Calculated properties

amorphous Al3O3N, reaction Al-O + H2 → Al-H + H-O of one molecule with one Al-O bond, at one 1.78 Å bond picked for a low product, with the attacked Al bonded to 4 O and 1 N, and the leaving O to 3 Al at angles of 131° and 134° to the bond, with the molecule beside it, before it reacts | r2SCAN+rVV10 (remark: a learned potential made the glass) | leaving-group distance d(Al–O_lg) at the attacked Al: 1.78 Å | distance between the attacked Al and the attacking H of the molecule: 2.58 Å | d(H_attacking–H_transferred): 0.75 Å | interatomic distance between the departing O and the migrating H: 2.29 Å
LaAlO3 in non-crystalline form, reaction Al-O + CH3OH → Al-OCH3 + H-O of one molecule with one Al-O bond, in the reacted configuration of a chosen 1.75 Å Al–O bond whose attacked Al is bonded to 4 O and whose leaving O is bonded to 2 Al and 2 La at 85°, 121° and 126° to it | r2SCAN+rVV10 (remark: a learned potential made the glass; other bonds change too; the attacked bond doesn't fully break) | leaving-group distance d(Al–O_lg) at the attacked Al: 1.97 Å | Al–O distance (attacked atom to the molecule's O): 1.92 Å | separation of the migrating hydrogen from the molecule-derived oxygen: 3.48 Å | interatomic distance between the departing O and the migrating H: 0.98 Å